First-principles data

According to r²SCAN, NiGdP [P6$_{3}$/mmc, #194] has a mean Gd Bader volume of 16.6 Å³, a mean Ni Bader volume of 14.9 Å³ and a mean P Bader volume of 20.3 Å³.